perovskite SrHfO3 with 1 Zn for Hf and 2 La for Sr in 8 formula units, lowest arrangement found, stress-free, space group P1 by r2SCAN+rVV10 (remark: not checked against measurements) → ⟨Zn–X⟩ bond length 2.111 Å, shortest Zn bond length 2.073 Å, ECN of Zn 5.9, maximum zinc offset with respect to its site in the ideal structure 0.04 Å, maximum oxygen offset with respect to its site in the ideal structure 0.54 Å
bare diamond(100), with symmetric dimers (2×1), surface C atom (bonded to 3 C, and to Cl of the adsorbate; 0.1 Å above the adsorbate-free surface's top heavy atom) beside reacted SiCl4 (split into Cl3Si (on C) and Cl (on C)), coverage 0.99 per nm² by r2SCAN on r2SCAN+rVV10 geometries (remark: other products may be lower) → ground-state QTAIM charge of C 0.14 e, Bader charge on core-ionised C, counting the hole's positive charge -0.73 e
isolated Pt adatom at the A-type step (square microfacet) of Ru(0001) by transition-state theory on r2SCAN+rVV10 with PBEsol's prefactor (remark: this method missed its lab check on barriers; the slab's magnetism may be an artefact) → hopping rate per path for step descent at 25 °C 7.8 s⁻¹, hopping rate per path for step descent at 100 °C 1500 s⁻¹, hopping rate per path for step descent at 250 °C 600000 s⁻¹, hopping rate per path for step descent at 400 °C 1.7e+07 s⁻¹
substrate-free ZrO2 film with a thickness of 6 cation layers, cut parallel to the (100) plane of the polar Pca21 crystal, polar axis c, with 2 × (O replaced by NH) on each face per 26 Å² cell by r2SCAN+rVV10 (remark: not checked against measurements; the bare film is only metastable) → substitution energy relative to the clean slab, per O replaced by NH, with NH3 as reactant and H2O as by-product (negative if exothermic) 1.107 eV
surface-hydroxylated α-Al2O3(0001) with bridge-bonded OH at an areal density of 15.3 nm⁻², band of the bend of OH bonded to two Al (the 3rd highest in wavenumber of 3 such; 2 modes per cell) at the reacting site after the step Ru(dmbd)(CO)3 → Ru(dmbd)(CO)2* + CO (dmbd = 2,3-dimethylbutadiene), 1.4 nm² cell by r2SCAN+rVV10 (remark: such values missed their lab check in r2SCAN+rVV10; the product may have lower forms; less sure, as it couples to atoms that were held) → intensity-weighted band center in the harmonic approximation 778 cm^-1
ZnO (space group P6_3mc) doped with 5.9×10²⁰ cm⁻³ of Br replacing 1.39% of the O atoms, periodic array of neutral dopants, at the undoped r2SCAN lattice, no spin-orbit coupling by r2SCAN (remark: the same calculation in HSE06 missed its lab check) → c-axis optical effective mass of the undoped host at the same electron density in the rigid-band approximation 0.385 m_0, conductivity effective mass perpendicular to c (pristine host, rigid-band model, same electron density) 0.401 m_0
non-crystalline SnO2, one H2O molecule, at one cell's lowest site, centred 1.91 Å from the nearest atom of the undisturbed glass, closest contact H to O 1.34 Å by rev-vdW-DF2 on r2SCAN+rVV10 geometries (remark: not checked against measurements; a learned potential made the glass; for the intact gas, which may also react with the glass) → E(host + dissolved gas) − E(host) − E(free gas) -0.60 eV
amorphous SiOₓ with x = 1.5 (modelled as Si44O66), reaction Si-Si + HCl → Si-Cl + H-Si of one molecule with one Si-Si bond, at one 2.31 Å bond picked as typical, with the attacked Si bonded to 1 O and 3 Si, and the leaving Si to 3 O and 1 Si at angles of 105°, 111° and 116° to the bond by r2SCAN+rVV10 (remark: the glass is a bond-switching model) → zero-point shift in the energy of the molecular precursor state at the bond (free gas and empty glass as reference) 0.06 eV, reaction-energy zero-point correction ΔZPE (free gas and pristine glass as reference) 0.10 eV
reaction Ir(C2H4)2(acac)* → Ir(C2H4)(acac)* + C2H4* on Ir(111) precovered with 7.4 O per nm², 1.61 nm² cell, acac: acetylacetonate by optB88-vdW//rev-vdW-DF2 (remark: the same calculation in rev-vdW-DF2 missed its lab check on clean surfaces' barriers) → activation energy from the adsorbed reactant 1.00 eV
bare, unpassivated (10-10) GaN, O atom (bonded to H and O, and to Ga of the surface) of intact adsorbed H2O2, coverage 1.01 per nm² by r2SCAN on r2SCAN+rVV10 geometries (remark: at best metastable, as a reacted form is lower; less sure, as electrons probably drifted into a level that the hole pulls down) → Bader charge on core-ionised O, counting the hole's positive charge -0.51 e, increase in the adsorbate's Bader electron population with the core hole (an overestimate of the charge transfer) 0.46
Mo(C6H6)2(a) → Mo(C6H6)(a) + C6H6(a) on Mo(110) precovered with 9.1 × 10¹⁴ CO/cm², 1.75 nm² cell by harmonic transition-state theory on optB88-vdW//rev-vdW-DF2 (remark: the same calculation in rev-vdW-DF2 missed its lab check on clean surfaces' barriers; the barrier may be too high, as the path starts above the reactants' lowest state; the path may rise further; any barrier to entering the layer is left out; only an estimate, as no saddle converged; may be too fast, as any rise to the separated fragments isn't counted) → log₁₀ of the reaction probability per gas-surface collision at 300 °C, without blocking by the layer 0.0
Be on Cu's site in amorphous Cu50Ta50, mean over sites by r2SCAN (remark: not checked against measurements; a learned potential made the glass; only 2 sites gave a value; sites were chosen for an easy hop of the host's atom) → vacancy binding energy, E_b, with a neighbouring Cu vacancy (positive if attractive) 0.05 eV, barrier to jump into a neighbouring Cu vacancy 0.82 eV
BP (F-43m) with Be on 3.12% of the B sites (1.3×10²¹ cm⁻³), periodic array of neutral dopants, at the undoped r2SCAN lattice, no spin-orbit coupling by HSE06 on r2SCAN geometries (remark: not checked against measurements) → E_V − E_F 0.347 eV, distance of the Fermi level below the bottom of the conduction band 2.199 eV
amorphous InGaZnO4 with 6.9 OH per nm², band of the O-H stretch of OH bonded to Ga (one mode per cell) at the reacting site before the step O-ZrCl3* + H2O → O-ZrCl2(OH)* + HCl (earlier: ZrCl4 binds at O-H and loses Cl as HCl), 1.2 nm² cell by r2SCAN+rVV10 (remark: one small patch, and a learned potential made the glass; other bonds also changed, which the equation doesn't show) → d_avg of the bonds involved in the stretching mode 0.963 Å, Cartesian interatomic force constant along the bond 49.8 eV/Å²
In_4 on θ-TaN(0001) terminated by 1 ML NH at the next N sites, unreacted with the surface by r2SCAN+rVV10 (remark: this method missed its lab check; the program warned about an electronic state; the slab's magnetism may be an artefact; an idealized termination) → heaped or upright minus flat-lying energy difference -0.01 eV
gas-phase reaction between GeCl2 and SiCl3 yielding GeCl and SiCl4 by abstraction by r2SCAN-D4//ωB97X-D3(BJ) (remark: the same calculation in ωB97M-V missed its lab check on activation energies; the saddle lies below the separated products) → ΔH‡ (298 K, doublet path, vs. separated reactants) -34.8 kJ/mol
adsorbate-free Al(111), C atom (bonded to 3 H and N; one of 2 alike) of intact adsorbed SiH3(NMe2), coverage 0.91 per nm² by r2SCAN ΔSCF on r2SCAN+rVV10 geometries (remark: its lab check passed, but had no case like this; the hole is probably overscreened in this small cell) → E_B(C 1s) (E_F = 0, calibrated to one experimental line) 286.53 eV
dissociation of adsorbed Al(N(CH3)2)3 into Al(N(CH3)2)2* plus N(CH3)2* on mixed Al/Ni-terminated NiAl(110) preloaded with 3.0 CH2CHCH2 per square nanometre, 1.64 nm² cell by harmonic transition-state theory on rev-vdW-DF2 (remark: this method missed its lab check on clean surfaces' barriers; the layer rearranges into a higher form than its reference, and a lower one may exist; may be too fast, as any rise to the separated fragments isn't counted) → lg(k_fwd/s⁻¹) at 200 °C 3.8, lg(k_fwd/s⁻¹) at 300 °C 5.5, lg(k_fwd/s⁻¹) at 400 °C 6.8, log₁₀ of the reaction probability per gas-surface collision at 300 °C, without blocking by the layer -0.1
near-interface Ga vacancy, SiO2 on the polar faces of Al0.25Ga0.75N, 5.8 Å into the Al0.25Ga0.75N from interface 1, the metal face, (0001), of Al0.25Ga0.75N against SiO2, at a site bonded to 4 N by HSE06 (remark: one site in one model; the defect moves or rebonds away from this site) → net magnetic moment (spin only) in charge state +3 0.00 μ_B, shortest N-N distance across the vacancy in charge state +3 1.12 Å
As vacancy near the pseudomorphic In0.5Ga0.5As/InP(001) interface, 0.8 Å into the In0.5Ga0.5As from interface 1, at a site bonded to 1 Ga + 3 In, Fermi level at the VBM of In0.5Ga0.5As, against grey As by r2SCAN (remark: one site in one model; not converged with the cell's size; not checked against measurements) → formation energy, charge state -2 3.98 eV, formation energy, charge state -3 4.93 eV
bixbyite indium oxide [Ia-3], Ag incorporated on the In sublattice (Ag_In), on the In site with 6 O neighbours at a mean 2.19 Å, net spin 0 μB at charge 0 and 1 μB at charge -1 by HISS (remark: such barriers missed their lab check, and real ones can be far lower) → classical barrier for electron capture at charge state 0 (configuration-coordinate diagram) 0.00 eV, ΔE_b for e⁻ capture (Marcus), initial charge state 0 0.01 eV
amorphous In-Ga-Zn oxide (In:Ga:Zn = 3:1:1), In atom (bonded to 4 O and 1 H; to 5 O without the defect; 1.77 Å from the defect) at an O vacancy holding one H (charge -1; as H on metal; the missing O was bonded to 2 In and 2 Zn; nearest metals Zn at 1.7 Å, In at 1.9 Å, Zn at 2.2 Å, In at 2.4 Å and Zn at 3.3 Å) by r2SCAN (remark: not checked against measurements; a learned potential made the glass; it may ionize in a larger cell; metals trap two of the electrons, and in HSE06 such forms are almost never as stable as charge +1; without the cell's charged background, about 0.2 eV higher per unit of positive charge; with the core hole its sign may differ) → initial-state In 1s binding energy relative to the average for indium in the defect-free film -0.19 eV, In 1s BE shift (initial state only, same atom, defective minus pristine) -0.36 eV
β-Si3N4(0001) with 6.0 NH2 and 6.0 NH per nm², band of the rock of CH3 bonded to N (the 3rd highest in wavenumber of 3 such; 2 modes per cell) at the reacting site after the step N-Hf(NH2)(NMe2)2* + NH3 → N-Hf(NH2)2(NMe2)* + HNMe2 (earlier: Hf(NMe2)4 binds at N-H and loses NMe2 as HNMe2, then NH3 replaces the grafted group's NMe2 with NH2, releasing HNMe2), 1.5 nm² cell by rev-vdW-DF2 (remark: not checked against measurements; the product may have lower forms) → infrared intensity per cell for polarization perpendicular to the surface 0.1 km/mol
a shorted capacitor of polar (Pca21) Hf0.5Zr0.5O2 (001) between Ti-ended TiN(111) electrodes, 8 cation planes thick, ordered alloy, rock-salt TiN strained to fit the film, abrupt single-domain model, polarization counted from cubic fluorite, polarized from bottom to top, with one added H atom in the bottom electrode, one per 79 Å², neutral cell by RPBE on r2SCAN+rVV10 geometries (remark: not checked against measurements; the film became distorted at an interface) → added-H formation energy with H2 at 0 K as reference, no corrections 2.10 eV
Si vacancy defect near the (001) Si/Si2N2O interface, 9.0 Å into the Si from interface 2, at a site bonded to 4 Si by HISS (remark: one site in one model; the defect moves or rebonds away from this site; the same calculation in HSE06 missed its lab check) → ε(-1/-2) − E_VBM, Si 1.29 eV
amorphous Ga-Zn oxide (Ga:Zn = 2:1), Zn atom (bonded to 5 O; to 4 O without the defect; 2.46 Å from the defect) at an O vacancy (charge +2; the missing O was bonded to 2 Ga and 1 Zn; nearest metals Ga at 2.0 Å, Ga at 2.3 Å, Zn at 2.5 Å, Ga at 3.1 Å and Ga at 3.4 Å) by r2SCAN (remark: not checked against measurements; a learned potential made the glass; includes a lasting rearrangement of the glass; without the cell's charged background, about 0.2 eV higher per unit of positive charge; with the core hole its sign may differ) → initial-state Zn 1s binding energy relative to the average for zinc in the defect-free film 0.53 eV, Zn 1s BE shift (initial state only, same atom, defective minus pristine) 0.23 eV
amorphous In-Ga-Zn oxide (In:Ga:Zn = 2:3:1), O atom (bonded to 1 In, 1 Ga and 2 Zn at 1.92 to 2.29 Å), defect-free, quenched sample 5 by LAK on r2SCAN geometries (remark: such values missed their lab check; a learned potential made the glass) → ¹⁷O quadrupolar coupling constant C_Q -2.15 MHz
hexagonal Co (cobalt) [P63/mmc], (0001) cleavage with Pt replacing Co atoms at the fracture plane, 4.78 Pt per nm² or 1 per 4 primitive cells of the plane, neutral cell, cut between atomic planes 1.98 Å apart by PBEsol (remark: not checked against measurements) → rigid ΔW_sep per Pt atom (doped minus pure crystal) -0.54 eV, theoretical cohesive strength for rigid-block separation 34.4 GPa, peak traction change Δσ_max/σ_max,0 relative to the pure crystal -5.3 %
Sc(OH)F(H2O)-NHSc(OH)2(H2O) + H2O2(aq) Sc-N bond-cleavage step without O-O scission, on a cluster model of ScN, 3 further explicit waters, etchant at 1 mol/L, an alternative to the lowest path found, a path on which the metal first binds the new group by r2SCAN-D4/SMD//B3LYP-D4 (remark: this method missed its lab check; the metal has fewer neighbors than in many solids, so may react far more easily than its film; the metal may hold too few waters; ωB97M-V's barriers on metals are below measured ones; forms with a further bridge, which can be much lower, were left out) → ΔG‡(25 °C, largest rise from reactants or any earlier minimum) 41.9 kJ/mol
sodium-doped Hf0.5Zr0.5O2, monoclinic P21/c polymorph, 6.25% cation-site substitution, 4.69% of O sites vacant as compensation, stress-free, one quasi-random Hf15Zr15Na2O61 cell by HSE06 on r2SCAN+rVV10 geometries (remark: not checked against measurements) → energy of the highest filled state with respect to the polar Pca2_1 phase's, with the anions as the alignment reference -0.13 eV, conduction-band offset relative to the polar Pca21 phase (anion-aligned) -0.22 eV
HfF4 (-111), reaction HfCl3* + F* → Hf vacancy + HfFCl3(g) at a top Hf atom (originally bonded to 6 F), 1.78 nm² cell by ωB97M-V//r2SCAN+rVV10 (remark: not checked against measurements; a state may be metastable) → energy required for desorption of the etch product 2.54 eV
F_O defect in a-In-Ga-Zn-O with a cation ratio of In:Ga:Zn = 1:4:1, at an O site originally bonded to Ga at 1.83 Å, Ga at 1.87 Å, Ga at 1.97 Å by HSE06 (remark: a learned potential made the glass; not checked against measurements; one site in one model) → Fermi level, counted upwards from the conduction band minimum, at which the ion takes two electrons and parts into a neutral O vacancy and a distant ion (charge +1) 0.41 eV